{"compound": "tetragonal lanthanum zirconium oxide La₂ZrO₂", "space_group": "I4/mmm, No. 139", "method": "DFT-HSE06", "lowest Γ-point phonon frequency excluding acoustic modes (imaginary reported as negative) [cm-1]": 59.36}